Calculations on NH3 adsorbed on β-Si3N4(0001) carrying 6.0 Cl atoms and 6.0 NH groups per square nanometre (coverage 0.67 per nm², intact) with r2SCAN+rVV10 (remark: not checked against measurements) yield an adsorption energy (negative if bound) of -0.19 eV.
With vdW-DF2, we obtain for AlH3(NMe3) adsorbed on bare NiSi(010), in the setting Pnma, whose b is the shortest axis (coverage 0.89 per nm², intact) (remark: not checked against measurements; the slab relaxes otherwise than in r2SCAN+rVV10; the thin slab distorts; the surface is metastable, as it has a lower form; at best metastable, as a reacted form is lower in r2SCAN+rVV10) an adsorption energy (negative if bound) of -0.75 eV.
Calculations on SiH3(NMe2) adsorbed on bare β-Ga2O3(010) (coverage 0.73 per nm², intact) with r2SCAN+rVV10 (remark: not checked against measurements; the surface is metastable, as it has a lower form; at best metastable, as a reacted form is lower in r2SCAN+rVV10) yield an adsorption energy (negative if bound) of -2.58 eV.
With rev-vdW-DF2, we obtain for Rh(acac)(CO)2 adsorbed on Si-terminated MnP-type RhSi(011) (axes b < a < c) (acac: acetylacetonate) (remark: this method missed its lab check) an adsorption energy (negative if bound) of -2.92 eV and a formation energy (against Rh(s), CH4(g), H2O(g) and H2(g)) of 6.81 eV.
Calculations on adsorbed H2O on α-quartz SiO2(0001) carrying 9.7 F per square nanometre (coverage 0.70 per nm², intact) with HSE06-D3//r2SCAN+rVV10 (remark: not checked against measurements) yield an adsorption energy (negative if bound) of -0.28 eV.
With rev-vdW-DF2, we obtain for Al(C2H5)Cl2* on Al-terminated RuAl(100) (remark: this method missed its lab check) an adsorption energy (negative if bound) of -2.27 eV and a formation energy (against Al(s), CH4(g), HCl(g) and H2(g)) of -3.03 eV.
With r2SCAN+rVV10, we obtain for CO adsorbed on amorphous InGaZnO4 with 6.9 OH per nm² (coverage 0.86 per nm², intact) (remark: not checked against measurements; one small patch, and a learned potential made the glass; the surface is metastable, as it has a lower form; at best metastable, as a reacted form is lower in r2SCAN+rVV10; a bond of the surface opens) an adsorption energy (negative if bound) of -0.48 eV.
Calculations on cyclo[C(CH2CH3)(SiCl3)CHCHCHCH] adsorbed on RuSi(110) (CsCl structure) with mixed Ru/Si termination with RPBE//rev-vdW-DF2 (remark: the same calculation in rev-vdW-DF2 missed its lab check) yield an adsorption energy (negative if bound) of 0.86 eV and a formation energy (against CH4(g), SiH4(g), HCl(g) and H2(g)) of 7.06 eV.
With RPA+rSE@PBEsol//r2SCAN+rVV10, we obtain for AlMe2Cl adsorbed on Si(110) with one H on each top Si atom (coverage 0.80 per nm², intact) (remark: not checked against measurements; counts from the monomer, though the vapour can be largely dimers) an adsorption energy (negative if bound) of -0.49 eV.
With rev-vdW-DF2, we obtain for cyclo[CH2CH2CH2CH2CH2] adsorbed on Si-terminated ZrSi2(021) (axes c < a < b) (remark: this method missed its lab check) an adsorption energy (negative if bound) of -0.41 eV and a formation energy (against CH4(g) and H2(g)) of 3.05 eV.
Calculations on NH3* on Rh(211) with rev-vdW-DF2 (remark: this method missed its lab check) yield an adsorption energy (negative if bound) of -1.21 eV.
Calculations on HfCp(NMe2)3 adsorbed on bare anatase TiO2(101) (coverage 0.52 per nm², intact) with r2SCAN+rVV10 (remark: not checked against measurements; the gap nearly closes, so it's sensitive to the cell and method) yield an adsorption energy (negative if bound) of -1.59 eV.
With rev-vdW-DF2, we obtain for pyridine adsorbed on TiN(111), with a full layer of O in the places of the next N (coverage 1.08 per nm², intact) (remark: not checked against measurements; an idealized termination; a bond of the surface opens) an adsorption energy (negative if bound) of -0.79 eV.
Calculations on SiH2(NEt2)2 adsorbed on a free sheet of graphene (coverage 0.77 per nm², intact) with r2SCAN+rVV10 (remark: not checked against measurements) yield an adsorption energy (negative if bound) of -0.65 eV.
With RPA@PBEsol//r2SCAN+rVV10, we obtain for GaMe3 adsorbed on fluorinated α-Al2O3(0001), with 15.3 bridging F per nm² (coverage 0.73 per nm², intact) (remark: not checked against measurements) an adsorption energy (negative if bound) of -0.24 eV.
Calculations on InMe3 adsorbed on hydroxylated rutile SnO2(110), with 4.7 terminal OH and 4.7 bridging OH per nm² (coverage 0.78 per nm², intact) with RPBE-D3//r2SCAN+rVV10 (remark: not checked against measurements; depends on the slab's thickness; at best metastable, as a reacted form is lower in r2SCAN+rVV10) yield an adsorption energy (negative if bound) of -0.65 eV.
With rev-vdW-DF2, we obtain for Al(N(CH3)2)3(ads) on RhAl(110) terminated by a mixed Al/Rh layer (remark: this method missed its lab check) an adsorption energy (negative if bound) of -2.69 eV and a formation energy (against Al(s), CH4(g), NH3(g) and H2(g)) of 2.28 eV.
With rev-vdW-DF2//r2SCAN+rVV10, we obtain for SnCl4 adsorbed on hydroxylated monoclinic HfO2(-111), with 2.3 terminal OH and 2.3 bridging OH per nm² (coverage 0.76 per nm², intact) (remark: not checked against measurements; a bond of the surface opens) an adsorption energy (negative if bound) of -1.72 eV.
With RPBE//rev-vdW-DF2, we obtain for adsorbed SiH2Br2 on Si-terminated tetragonal MoSi2(112) (remark: the same calculation in rev-vdW-DF2 missed its lab check) an adsorption energy (negative if bound) of 0.18 eV and a formation energy (against HBr(g), SiH4(g) and H2(g)) of -1.20 eV.
With r2SCAN+rVV10, we obtain for SiCl4 adsorbed on GaN(0001), with NH2 on three in four of the top Ga atoms and NH3 on the rest (coverage 0.95 per nm², intact) (remark: not checked against measurements; the slab has an unscreened polarization field; at best metastable, as a reacted form is lower in r2SCAN+rVV10) an adsorption energy (negative if bound) of -0.41 eV.
With r2SCAN+rVV10, we obtain for Hf(NMe2)4 adsorbed on bare θ-TaN(0001), ending in Ta (coverage 1.12 per nm², intact) (remark: this method missed its lab check; the surface is metastable, as it has a lower form; at best metastable, as a reacted form is lower in r2SCAN+rVV10) an adsorption energy (negative if bound) of -4.07 eV.
With r2SCAN+rVV10 in VASP, we obtain for 3-hexyne adsorbed on bare Ru(0001) (coverage 0.99 per nm², intact) (remark: this method missed its lab check) an adsorption energy (negative if bound) of -3.59 eV.
With rev-vdW-DF2, we obtain for SiBr4* on Si-terminated Mo5Si3(110) (remark: this method missed its lab check) an adsorption energy (negative if bound) of -0.50 eV and a formation energy (against HBr(g), SiH4(g) and H2(g)) of -3.50 eV.
Calculations on SiCl4 on an unsupported h-BN monolayer (coverage 0.74 per nm², intact) with HSE06-D3//r2SCAN+rVV10 (remark: not checked against measurements) yield an adsorption energy (negative if bound) of -0.44 eV.